DFT results

Crystal & Space group & Theory & Remark & Highest Γ-point phonon frequency [cm-1] \\
\hline
CdZnO2 & P4/mmm & MACE-MPA-0 (machine-learned potential) & without LO-TO splitting & 452 \\